Formula	Symmetry	Case	Theory	Result	experiment
CMo2N2Ta	Cm	-0.8% (100) biaxial strain	PET-OMat-S (machine-learned potential)	V/N 10.4 A^3/atom	-
SiSn3Zr5	P63/mcm	-	SevenNet-l3i5 (machine-learned potential)	V/N 21.5 A^3/atom	-
CaZnH4	Cmmm	-	DFT (PBE)	V/N 11.4 A^3/atom	-
Ru	Fm-3m	-	DFT (PBEsol)	mean density of states in a window of roughly ±0.2 eV centred on E_F 1.045 states/eV per atom; mean Fermi speed 6.955 10⁵ m/s; shear modulus (VRH average) 208.4 GPa; VRH-averaged elastic modulus E 520.3 GPa; elastic stiffness c11 527.6 GPa; elastic stiffness c44 275.9 GPa	Ru (P63/mmc): shear modulus 172 GPa; Ru (hcp, P63/mmc): Young's modulus 414 GPa (293 K, static)